With AM05, we obtain for YGaP2 (space group P-4m2) (remark: doubtful: the cell is unstable against strain in DFT) an elastic constant C11 of 99.30 GPa, an elastic constant C12 of 28.97 GPa, an elastic constant C13 of 52.06 GPa, an elastic constant C33 of 111.7 GPa and an elastic constant C44 of -14.40 GPa. Calculations on Na2SrSiO4 (space group I-42m) with MACE-MPA-0 (machine-learned potential) yield an elastic constant C11 of 156.7 GPa, an elastic constant C12 of 3.84 GPa, an elastic constant C13 of 61.27 GPa, an elastic constant C33 of 99.81 GPa and an elastic constant C44 of -40.32 GPa. With DFT-PBEsol, we obtain for Ba2OsBiO6 (space group R-3) (remark: not the ground state) an elastic constant C11 of 176.0 GPa, an elastic constant C12 of 144.2 GPa, an elastic constant C13 of 105.0 GPa, an elastic constant C33 of 181.7 GPa and a largest spin moment on one atom of 1.501 μB. With DFT-PBEsol, we obtain for K2TiRuF6 (space group Fm-3m) (remark: doubtful) an elastic constant C11 of 61.35 GPa, an elastic constant C12 of 54.40 GPa, an elastic constant C44 of -2.75 GPa and a largest spin moment on one atom of 2.259 μB. Calculations on Rb2NaNbO4 (space group I-42m) with SevenNet-l3i5+D3(BJ) (machine-learned potential) yield an elastic constant C11 of 33.88 GPa, an elastic constant C12 of 28.31 GPa, an elastic constant C13 of 32.46 GPa, an elastic constant C33 of 90.14 GPa and an elastic constant C44 of -6.93 GPa. With DFT-PBEsol, we obtain for RbCsS (space group P4/nmm) an elastic constant C11 of 22.74 GPa, an elastic constant C12 of 5.42 GPa, an elastic constant C13 of 10.05 GPa, an elastic constant C33 of 35.43 GPa and an elastic constant C44 of -0.69 GPa. Calculations on YZrIn2 (space group Fm-3m) with DFT-HSE06 (remark: doubtful: the cell is unstable against strain in DFT) yield an elastic constant C11 of 47.96 GPa, an elastic constant C12 of 91.26 GPa and an elastic constant C44 of 29.92 GPa. With DFT-PBEsol, we obtain for TaSiCSn (space group R3m) (remark: doubtful: the cell is unstable against strain in DFT) an elastic constant C11 of 122.1 GPa, an elastic constant C12 of 124.9 GPa, an elastic constant C13 of 88.18 GPa, an elastic constant C33 of 357.2 GPa and an elastic constant C44 of -141.2 GPa.